Calculated properties

We ran r²SCAN+rVV10 on MoSn2S2Se4 (P3m1) (at 3 GPa) and found that its lattice constant a is 3.600 Å, its unit cell dimension c is 17.39 Å, its density is 6.069 g/cm^3, its nearest-neighbor distance averaged over all atoms is 2.582 Å, its minimum distance from Sn to its nearest neighbors is 2.554 Å and its longest Sn bond length in the first coordination shell is 2.645 Å.

We ran PET-MAD-S 1.6 (machine-learned potential) on Cu2Rb5KBr4 (C2/m) and found that its mean atomic volume is 41 Å³ per atom.

When Cu2LuGeP (I4mm) is calculated with DFT-r2SCAN, the mean atomic volume is 15 Å³ per atom.

When BaMg2LaFe (P4/mmm) (+1% biaxial strain in the (001) plane) is calculated with PBEsol+DMFT, the largest persistent d-electron local moment in the paramagnet is 0.565 μB, the largest instantaneous d-electron local moment is 1.781 μB and the quasiparticle mass enhancement is 1.322.

When Cu3NiCo (Imm2) is calculated with DFT-r2SCAN, the magnetic moment is 0.4 μB/atom.

When Cr3Si-type PtMo3 (+2% biaxial strain in the (001) plane, other dimensions held) is calculated with DFT-r2SCAN, the density of states within about 0.2 eV of the Fermi energy is 1.086 states/eV per atom, the energy relative to the unstrained structure is 23.81 meV/atom and the mean in-plane stress σ_∥ (positive = tensile) is 11.99 GPa.

We ran DFT (LDA) on C10H12O8 (P-1) (remark: doubtful) and found that its average electron effective mass is 6.23 m_e.

We ran HSE06@PBE on hafnium germanate (HfGeO4) (P-4m2) and found that its calculated minimum direct energy gap is 2.727 eV.

When PdCoZr2Si2 (C2/m) is calculated with DFT-r2SCAN, the density of states within about 0.2 eV of the Fermi energy is 0.497 states/eV per atom, the polycrystalline shear modulus in the Voigt-Reuss-Hill approximation is 105.0 GPa, the Hill Young's modulus E_H is 263.2 GPa, the Poisson's ratio (Hill) is 0.253, the longitudinal sound velocity v_l (polycrystalline) is 6.650 km s⁻¹ and the shear sound speed (polycrystalline) is 3.823 km s⁻¹.

When CrTa3ZrN5 (R3m) is calculated with DFT-PBEsol (remark: doubtful: two programs disagree under PBEsol), the magnetic moment is 0.2 μB/atom.

When TiSe3 (Cmcm) (+1.2% biaxial strain in the (010) plane) is calculated with GFN1-xTB (tight binding), the mean atomic volume is 19 Å³ per atom.

We ran DFT (LDA) on C2Cl4N3P (Cmcm) and found that its hole conductivity effective mass (directional harmonic mean) is 2.192 m_e.

When Cd2AuGaSe4 (I-42m) is calculated with DFT-HSE06, the calculated band gap E_g is 0.8 eV.

When Mg4CaSrO6 (C2/m) (+0.5% biaxial strain in the (001) plane) is calculated with rigid-ion Morse (force field), the energy relative to the unstrained structure is 0.431 meV/atom and the mean in-plane stress σ_∥ (positive = tensile) is 1.148 GPa.

When W2MoTa (Fm-3m) is calculated with DFT-PBEsol, the E_form is -0.1 eV per atom.

When TiZr3Sb4 (P3m1) is calculated with SevenNet-l3i5 (machine-learned potential) (remark: without LO-TO splitting), the highest optical phonon frequency at Γ is 216 1/cm.